First-principles data

formula & system & theory & remark & solute segregation energy to the lowest-energy site from a substitutional site in bulk W (negative if bound) [eV] \\
\hline
Re segregant at the Σ3 (112)[1-10] STGB in bcc W & one solute atom per 0.74 nm² & DFT (PBEsol) & the same calculation in r2SCAN missed its lab check & -0.25 \\